First-principles data

According to WC, ordered Nb₀.₅Ta₀.₅VSi₂ (Pmmm) (under an applied pressure of 16 GPa) has an average DOS within approximately ±0.2 eV of the Fermi level of 0.572 states/eV per atom.

At the LDA level, WHfTe4 (P3m1) (at 2 GPa) shows an average DOS within approximately ±0.2 eV of the Fermi level of 0.342 states/eV per atom.

At the PBE level, β-SrSi₂ shows an average DOS within approximately ±0.2 eV of the Fermi level of 0.294 states/eV per atom, a relative energy E_rel (reference: P4332 structure) of -1.40 meV/atom, an arithmetic mean of the Voigt and Reuss shear moduli of 37.54 GPa, a modulus of elasticity (Hill average) of 91.64 GPa, a Hill-averaged Poisson ratio of 0.221 and a polycrystalline longitudinal sound velocity of 5.489 km/s.

According to PBE, Cu₂PI (R-3m) has an average DOS within approximately ±0.2 eV of the Fermi level of 0.535 states/eV per atom and a mean Fermi velocity ⟨vF⟩ of 6.507 10⁵ m/s.

According to r2SCAN, Se (C2/m) (remark: doubtful: the k-mesh, or the interpolation on it, may be too coarse) has an average DOS within approximately ±0.2 eV of the Fermi level of 0.101 states/eV per atom.

At the r2SCAN level, ReMgSr₂O₆ (Fm-3m) shows an average DOS within approximately ±0.2 eV of the Fermi level of 0.326 states/eV per atom, a spin polarisation of the electronic states near the Fermi level of 99.29 %, an arithmetic mean of the Voigt and Reuss shear moduli of 76.60 GPa, a modulus of elasticity (Hill average) of 195.8 GPa, a stiffness matrix element C11 of 239.1 GPa and a stiffness matrix element C12 of 101.3 GPa.

At the LDA level, Ti₄CN₃ (C2/m) (biaxial ε∥ = +1.2%, (001) plane) shows an average DOS within approximately ±0.2 eV of the Fermi level of 0.363 states/eV per atom.

At the vdW-DF-cx level, ordered TiSi₀.₅Ge₀.₅ (C2/m) shows an average DOS within approximately ±0.2 eV of the Fermi level of 0.524 states/eV per atom and a mean Fermi velocity ⟨vF⟩ of 3.408 10⁵ m/s.

At the revTPSS level, W2C (P-31m) shows an average DOS within approximately ±0.2 eV of the Fermi level of 0.557 states/eV per atom.

According to revPBE, AlCuRh (Imma) (under an applied pressure of 12 GPa) has an average DOS within approximately ±0.2 eV of the Fermi level of 0.430 states/eV per atom.

At the PBE level, GaFe₂P (P2₁) (biaxial ε∥ = +4.5%, (001) plane) shows an average DOS within approximately ±0.2 eV of the Fermi level of 0.667 states/eV per atom, a spin polarisation of the electronic states near the Fermi level of -59.75 % and a max. atomic spin moment ms of 1.109 μB.

According to PBE, MoVTaSi₆ (P2) (biaxial ε∥ = +2.4%, (001) plane) has an average DOS within approximately ±0.2 eV of the Fermi level of 0.456 states/eV per atom, an energy difference ΔE with respect to the unstrained lattice of 20.79 meV/atom and a ⟨σ∥⟩ (tension positive) of 9.709 GPa.

At the PBEsol level, V₂Zr (Fd-3m) (fixed ZrMn₂ cell) shows an average DOS within approximately ±0.2 eV of the Fermi level of 1.336 states/eV per atom.

At the r2SCAN level, calcite-type FeCO₃ (+1.5% [1-100] uniaxial strain) shows an average DOS within approximately ±0.2 eV of the Fermi level of 0.811 states/eV per atom, a spin polarisation of the electronic states near the Fermi level of -100 %, a max. atomic spin moment ms of 3.679 μB, an energy difference ΔE with respect to the unstrained lattice of 0.902 meV/atom and a uniaxial stress (tension positive) of 2.337 GPa. In experiments on unstrained FeCO3 (calcite type, R-3c), the ordered moment is 5 μB (for Fe, neutron diffraction).

At the PBEsol level, In₂Ni₃ (R-3m) shows an average DOS within approximately ±0.2 eV of the Fermi level of 0.513 states/eV per atom.

According to PBEsol, AgGa4 (P-6m2) (on the lattice of AgAl4) has an average DOS within approximately ±0.2 eV of the Fermi level of 0.334 states/eV per atom.

According to PBE, MnFe2Pt (Pmm2) (+1% biaxial strain in the (100) plane) has an average DOS within approximately ±0.2 eV of the Fermi level of 0.790 states/eV per atom, a spin polarisation of the electronic states near the Fermi level of -16.87 % and a max. atomic spin moment ms of 3.357 μB.

According to r2SCAN, ZnCuO₂ (P-4m2) has an average DOS within approximately ±0.2 eV of the Fermi level of 0.563 states/eV per atom.

According to PBE, In₃Ni₂ (P-3m1) (biaxial ε∥ = -2%, (0001) plane) has an average DOS within approximately ±0.2 eV of the Fermi level of 0.332 states/eV per atom and a ⟨σ∥⟩ (tension positive) of -4.112 GPa.

At the r2SCAN level, B2 GaNi (Pm-3m) shows an average DOS within approximately ±0.2 eV of the Fermi level of 0.426 states/eV per atom, a mean Fermi velocity ⟨vF⟩ of 7.443 10⁵ m/s, a direction-averaged Drude plasma frequency of 7.168 eV and a product of resistivity and electron mean free path, averaged over directions of 7.387 10⁻¹⁶ Ω m².

According to PBE+D3(BJ), CuIn2 (P-3m1) has an average DOS within approximately ±0.2 eV of the Fermi level of 0.334 states/eV per atom and a mean Fermi velocity ⟨vF⟩ of 11.06 10⁵ m/s.

At the revPBE level, AgAl3 (Pm-3m) (on the lattice of CuAl3) shows an average DOS within approximately ±0.2 eV of the Fermi level of 0.332 states/eV per atom and a mean Fermi velocity ⟨vF⟩ of 12.57 10⁵ m/s.

At the LDA level, ScLa₃ (Imm2) (remark: doubtful: the average over energy may be far from the value at the Fermi level itself, and can even change the other way) shows an average DOS within approximately ±0.2 eV of the Fermi level of 1.847 states/eV per atom.

According to LDA, Cu₂AgNi (I-4m2) (-2.4% [110] uniaxial strain) has an average DOS within approximately ±0.2 eV of the Fermi level of 0.458 states/eV per atom, a mean Fermi velocity ⟨vF⟩ of 5.980 10⁵ m/s, an energy difference ΔE with respect to the unstrained lattice of 4.093 meV/atom and a uniaxial stress (tension positive) of -4.772 GPa.